- Zr4FeGa (P4/mcc): r2SCAN+rVV10 volume 19.5 Å^3/atom
- Cr2InCl6 (No. 162): r2SCAN density of electronic states g(E) within roughly 0.2 eV on either side of the Fermi level 0.779 states/eV per atom, spin polarisation near the Fermi level 100 %
- Ta4CS5 (No. 12), (100) face, t_film = 7.3 Å: PET-OMAD-S (machine-learned potential) surface energy γ 0.31 J/m2
- β-PtO2 (No. 58), (100) face, t_film = 13.4 Å: r2SCAN+D3(BJ) surface energy γ 2.23 J/m2
- PaCl4 (No. 141), (001) face, t_film = 11.2 Å: HSE06 electron affinity 3.99 eV
- AgAl8 (No. 139), (100) face, t_film = 12.8 Å: TM (remark: doubtful: it includes the strain energy of another functional's geometry) surface energy γ 1.38 J/m2
- Cd2HgS3 (No. 8), neutral S vacancy (V_{S}) (site 4 of 6), pure-element reservoirs, 36-atom supercell: PBEsol E_f 1.94 eV
- La2YRh4Sb3 (No. 115), neutral Rh vacancy (V_{Rh}) (site 2 of 3), 30 atoms per supercell: PBEsol density of electronic states g(E) within roughly 0.4 eV on either side of the Fermi level 0.685 states/eV per atom